First-principles data

When CoCu<sub>2</sub> (P-3m1) is calculated with PBE (remark: without LO-TO splitting), the top optical phonon is 236 cm-1.